Compound & Space group & System & Functional & Remark & Result \\
\hline
gaseous BClBr2 & - & name: dibromochloroborane & binary-encounter-Bethe (BEB) theory on G0W0 levels//ωB97X-D3(BJ) & not checked against measurements & peak position of the electron-impact ionization cross section 64 eV \\
the reaction CH3CH2I* → C2H5* + I* on Ir(111) precovered with 1.9 (EtCp) per nm² & - & 1.61 nm² cell & harmonic transition-state theory on optB88-vdW//rev-vdW-DF2 & the same calculation in rev-vdW-DF2 missed its lab check on clean surfaces' barriers; further bonds break past the saddle & lg(k$_{fwd}$/s⁻¹) at 200 °C 9.1; lg(k$_{fwd}$/s⁻¹) at 300 °C 9.7; lg(k$_{fwd}$/s⁻¹) at 400 °C 10.2; log10 of the backward rate constant in site⁻¹ s⁻¹ at 300 °C and unit coverages -0.8 \\
monoclinic HfO2 & P21/c & Sn on Hf's site next to W on Hf's site, charge -1, spin 1/2, about C1 symmetry, nucleus: O with 2 Hf at 2.01 to 2.09 Å and 1 Sn at 2.09 Å, 3.85 Å from the atom with the most spin & r2SCAN on HSE06 geometries & this charge is never the stable one; may be spin-contaminated & ¹⁷O quadrupole coupling constant -2.48 MHz; site spin magnetisation (Voronoi-cell integration) -0.052 electrons \\
reaction of SiF₄ with (CH₃)₂NNH₂ to form SiF₃NHN(CH₃)₂ and HF in the gas phase & - & - & ωB97X-D3(BJ) & - & 298 K reaction entropy at 1 bar -10.4 J/(mol K); ZPE contribution to the enthalpy of reaction -9.9 kJ mol⁻¹ \\
unmodified rhodium (111) & - & ordered monolayer of the amine C8H19N (R-NH2 → RNH2*, R = octyl) & optB88-vdW on rev-vdW-DF2 geometries & this kind of calculation missed its lab check & optimal packing density among 4.02, 4.6 and 5.36 (lowest energy per molecule) 4.02 molecules/nm² \\
(001)-oriented tetragonal P4mm BaTiO$_3$ sandwiched between SrO-terminated SrRuO$_3$(001) (bottom) and Au(001) (top), with the electrodes shorted & - & 17 cation planes thick, ending in TiO2, cubic perovskite SrRuO3 and fcc Au strained to fit the film, abrupt single-domain model, polarized away from the top interface, at the interface that the polarization points toward & r2SCAN+rVV10 & not checked against measurements & N$_{contacts}$/A for Ti(film)–O(electrode) 6.4 per nm²; closest Ti(film)···O(electrode) contact 1.81 Å; average Ti–O contact length (Ti in the film, O in the electrode) 1.81 Å; N$_{contacts}$/A for O(film)–Sr(electrode) 25.4 per nm²; closest O(film)···Sr(electrode) contact 2.84 Å; average O–Sr contact length (O in the film, Sr in the electrode) 2.84 Å \\
unmodified cobalt (0001) & - & ordered monolayer of the phosphonic acid C11H26NO3P (R-PO(OH)2 → RPO3H* + ½ H2, R = 11-aminoundecyl), coverage 3.17 molecules nm⁻², 1 per surface cell & r2SCAN+rVV10 on rev-vdW-DF2 geometries & this kind of calculation missed its lab check; such changes were mostly too negative & work function shift relative to the uncoated surface -1.68 eV \\
solid Au(C9H18N2)(hmds) (C9H18N2 has SMILES CC(C)N1[C-]=[N+](C(C)C)CC1) & - & molecular crystal, sp. gr. C2/c, Z(primitive) = 2 & r2SCAN+rVV10//rev-vdW-DF2 & the same calculation in rev-vdW-DF2 missed its lab check on differences between like compounds & molar enthalpy of sublimation at T = 298 K 146.6 kJ mol⁻¹ \\
2H-stacked MoSe$_2$ (P63/mmc) in which fluorine substitutes for 1% of the selenium atoms (impurity density 3.2×10²⁰ cm⁻³) & - & 3D bulk layered phase, charge-neutral ordered dopants, undoped r2SCAN+rVV10 cell, dopant site with only a mirror plane (m), no spin-orbit & LAK on r2SCAN+rVV10 geometries & not checked against measurements; another form is close in energy, and other methods may prefer it & CB group velocity divided by that of the pristine host, corrected for supercell folding and taken at the level one electron per impurity atom would reach 0.95; unfolded conduction-band spectral weight at the Fermi level expected for one electron per dopant 95 %; fraction of conduction-band weight on fluorine at the level one electron per dopant would fill to 0.3 %; site-projected conduction-band weight (replaced atom, before doping, at the level reached with one electron per dopant) 0.2 % \\
diffusion of the pair of substitutional C and a vacancy on N sites along the Σ3 (111)[1-10] symmetric tilt grain boundary in rock-salt TiN & - & - & PBEsol & not checked against measurements & point-defect segregation energy from bulk TiN (negative if exothermic) -0.12 eV \\
tetragonal P42/nmc HfO$_2$ with Ca and Ta substituting 6.25% and 12.5% of the cations, respectively & - & zero stress, one Hf$_{26}$Ta$_4$Ca$_2$O$_{64}$ special quasirandom structure (SQS) & r2SCAN & the same calculation in r2SCAN+rVV10 missed its lab check; the tetragonal cell is distorted, and is tetragonal only on average & relative energy with respect to the ferroelectric Pca2_1 phase 39.0 meV per formula unit \\
gallium zinc oxide (amorphous, 5 Ga per 1 Zn) & - & Ga atom (bonded to 5 O; to 4 O without the defect; 2.39 Å from the defect) at interstitial H (charge +1; as a hydroxyl; nearest metals Ga at 2.4 Å, Ga at 2.4 Å, Ga at 2.8 Å, Zn at 2.9 Å and Ga at 3.0 Å) & LAK on r2SCAN geometries & such values missed their lab check; a learned potential made the glass; the sign means little, as η is near 1 & ⁷¹Ga QCC (C_Q) -10.9 MHz \\
H_O (one H in an O vacancy) in amorphous In$_2$O$_3$, modelled in 150-atom cells & - & mean of the values at the individual sites & HSE06 & a learned potential made the glass; not checked against measurements & reaction energy per H for filling the vacancy from H$_2$ gas (negative = favorable), charge state 0 when empty and +1 when filled, Fermi level at the CBM -0.86 eV; reaction energy per H for filling the vacancy from H$_2$ gas (negative = favorable), charge state +2 when empty and +1 when filled, Fermi level at the CBM 0.51 eV \\
indium gallium oxide (amorphous, 2 In per 1 Ga) & - & In atom (bonded to 5 O; 3.80 Å from the defect) at interstitial H (charge -1; as H on metal; nearest metals In at 1.8 Å, In at 1.8 Å, Ga at 3.0 Å, Ga at 3.1 Å and In at 3.3 Å) & LAK on r2SCAN geometries & such values missed their lab check, which had only other elements; a learned potential made the glass; usually not the lowest form at this charge; the sign means little, as η is near 1 & C_Q (e²qQ/h) of ¹¹⁵In -282 MHz \\
the aqueous equilibrium [Hf(H3SiO4)(OH)(H2O)5]²⁺ + H4SiO4 ⇌ [Hf(H3SiO4)2(H2O)6]²⁺ & - & ligand, in any protonation state: silicate & PBE0-D3(BJ)/SMD//B3LYP-D4 with 12 explicit outer waters & not checked against measurements, and ωB97M-V/SMD's mean absolute error on binding constants is 2.5 log units & log K$_{eq}$ at 25 °C 0.4 \\
hexagonal niobium(III) nitride (NbN) & P$\bar{6}$m2 & bound Cl–vacancy pair, with the vacancy on the N site,, 6 Nb and 8 N around the Cl atom, energy to form the vacancy counted, Cl$_2$ gas as the Cl source, removed N placed in a pure N reservoir & r2SCAN+rVV10 on rescaled r2SCAN geometries & not checked against measurements & solution energy without ZPE correction 4.35 eV; energy of solution corrected for zero-point vibrations using r2SCAN frequencies 4.42 eV \\
InN (space group P6_3mc) doped with 4.5×10²⁰ cm⁻³ of O replacing 1.39% of the N atoms & - & periodic neutral impurities, r2SCAN lattice of the undoped host, spin-orbit coupling neglected & TASK on r2SCAN geometries & not checked against measurements & change in VBM energy due to doping, with the host atom cores as reference -0.029 eV; VBM spectral weight 98 %; atom-projected weight of O at the valence band edge E$_V$ 0.1 %; ΔE$_{CBM}$ (doped minus undoped, host cores aligned) -0.066 eV; CBM spectral weight 99 %; proportion of the CBM wavefunction residing on O 0.5 % \\
diamond cubic elemental silicon & - & Au$_{Si}$–Ga$_{Si}$, charge +1, spin 1/2, about Cs symmetry, nucleus: Si with 4 Si at 2.33 to 2.36 Å, 6.14 Å from the atom with the most spin, mean of 2 alike & PBEsol on HSE06 geometries & the isotropic part lacks core polarization & ²⁹Si Fermi contact term -7.83 MHz; anisotropic part b of the silicon-29 hyperfine interaction (where A∥ = a + 2b) -3.49 MHz \\
gaseous Ga(OMe) & - & name: methoxogallium & binary-encounter-Bethe (BEB) theory on G0W0 levels//ωB97X-D3(BJ) & not checked against measurements & electron-impact ionization rate constant (Maxwellian EEDF, T$_e$ = 2 eV) 2.8e-16 m³/s; electron-impact ionization rate constant (Maxwellian EEDF, T$_e$ = 3 eV) 2.1e-15 m³/s; electron-impact ionization rate constant (Maxwellian EEDF, T$_e$ = 5 eV) 1.2e-14 m³/s; electron-impact ionization rate constant (Maxwellian EEDF, T$_e$ = 10 eV) 5.9e-14 m³/s \\
indium zinc oxide (amorphous, 2 In per 1 Zn) & - & O atom (bonded to 2 In and 2 Zn; 2.81 Å from the defect) at an O vacancy holding one H (charge -1; as H on metal; the missing O was bonded to 2 In and 2 Zn; nearest metals Zn at 2.1 Å, Zn at 2.2 Å, In at 2.5 Å, In at 2.5 Å and In at 3.2 Å) & r2SCAN & such values missed their lab check; a learned potential made the glass; the structure isn't a minimum in HSE06; it may ionize in a larger cell; metals trap two of the electrons, and in HSE06 such forms are almost never as stable as charge +1; includes a lasting rearrangement of the glass & electric quadrupole coupling constant C_Q of the O-17 nucleus 1.43 MHz; electric-field-gradient (EFG) asymmetry η 0.18 \\
baddeleyite (zirconium(IV) oxide) & - & La$_{Zr}$–N$_{O}$, charge +3, spin 1/2, on the O site with 3 Zr at a mean 2.09 Å, about C1 symmetry, nucleus: O with 1 N at 1.34 Å, 2 Zr at 2.19 to 2.44 Å and 1 La at 2.40 Å, 1.34 Å from the atom with the most spin & r2SCAN on HSE06 geometries & in a test radical the isotropic part was over 25% off the all-electron value & isotropic part of the ¹⁷O hyperfine tensor -25.3 MHz; anisotropic part b of the ¹⁷O hyperfine interaction (A∥ = a$_{iso}$ + 2b) -27.9 MHz \\
P & Cmce & black-phosphorus-type structure, axes a < c < b, in tension along [010], other stresses relaxed & r2SCAN+rVV10 & past the first instability in r2SCAN+rVV10 & true stress in tension at 7.5% strain 1.95 GPa; true stress in tension at 10% strain 2.13 GPa; true stress in tension at 12.5% strain 2.14 GPa; true stress in tension at 15% strain 2.06 GPa \\
hexagonal titanium diboride (TiB$_2$) & P6/mmm & interstitial chromium (Cr$_{i}$) diffusion & RPBE on r2SCAN geometries & not checked against measurements & E$_m$ in the (001) plane 0.57 eV; activation energy for migration in three dimensions 2.00 eV \\
solid B3S3Br3 (SMILES BrB1SB(Br)SB(Br)S1) & - & molecular crystal, sp. gr. P21/c, Z(primitive) = 4 & rev-vdW-DF2 & this method missed its lab check on differences between like compounds & zero-point energy contribution to the sublimation enthalpy -1.4 kJ mol⁻¹ \\